Simulation summary

When the reaction O-InEt2* + O3 → O-InEt(OOOEt)* (oxidant's insertion; following O-H* + InEt3 → O-InEt2* + C2H6; the grafted In is bonded to one O and one OH of the surface) on hydroxylated α-cristobalite SiO₂(101) with 4.9 single silanols per nm² (slab model with a 1.63 nm² lateral cell) is calculated with transition-state theory on HSE06-D3(BJ)//r2SCAN+rVV10 (remark: not checked against measurements; an electron probably moves on adsorption; its electronic state is in doubt; one determinant describes ozone poorly; the surface has already gained unpaired spins), the log10 of the rate constant in s⁻¹ from the adsorbed state at 100 °C is 8.6, the log10 of the rate constant in s⁻¹ from the adsorbed state at 200 °C is 9.3, the log10 of the rate constant in s⁻¹ from the adsorbed state at 300 °C is 9.8 and the log10 of the rate constant in s⁻¹ from the adsorbed state at 400 °C is 10.2.